Computed values

TiSn2S5Se (P3m1), +0.75% uniaxial strain along [0001] by PBE+D3(BJ) -> cell volume per atom 21.7 Å³ per atom
AgInCuSn intermetallic (Pm) by DFT (PBE) -> ΔEf 0.06 eV/atom
AlN (aluminum nitride) (F-43m), +1.5% uniaxial strain along [111], other dimensions held by MEAM (force field) -> energy relative to the unstrained structure 2.641 meV per atom, uniaxial normal stress (compression negative) 5.370 GPa
InGaAl2O6 (Cm), -1% biaxial strain in the (001) plane by PET-MAD-S 1.6 (machine-learned potential) -> energy relative to the unstrained structure 1.076 meV per atom, avg. in-plane stress (+ = tension) -1.732 GPa